DFT results

## (111) L12 FePd3 surface, 9.0 Å slab
DFT-r2SCAN results
remark: doubtful: it includes the strain energy of another functional's geometry
surface energy: 1.6 J/m²